Computed values

a single O$_2$ molecule in an interstitial position in amorphous 1:2 Ga-Zn oxide (averaged over sites neighbouring voids) was studied in HISS (remark: a learned potential made the glass; not checked against measurements; it may sooner change its charge at most sites; a lower hop is often missed; one hop doesn't show how mobile it is; the sites that gave a value needn't be typical), where its minimum activation energy for a single O$_2$ diffusion jump in the 0 charge state equals 1.58 eV.